1. V3GeS8 in Immm: r2SCAN+D3(BJ) (remark: doubtful: the cell and its end members may not have kept one structure) mixing energy relative to VS₂ and GeS₂ in the P42/mnm structure -42.29 meV/atom